DFT results

transition-state theory on r²SCAN+rVV10 (no better than guessing on published processes) predicts that the initial uptake of bis(ethylbenzene)molybdenum with no inhibitor on bare Mo(110) versus 4H-SiC(0001), with one H on each top Si atom (precursor at 10 Pa) (remark: this method missed its lab check on sticking probabilities; first steps on ideal surfaces, not a film's selectivity; this approach missed its lab check on selectivity; uptake on H-terminated SiC may be too low; uptake on Mo(110) may be too high) has a log10 of the uptake rate on Mo(110) over that on H-terminated SiC (150 °C) of 23.0, a log10 of the uptake rate on Mo(110) over that on H-terminated SiC (250 °C) of 19.5 and a log10 of the uptake rate on Mo(110) over that on H-terminated SiC (350 °C) of 17.1.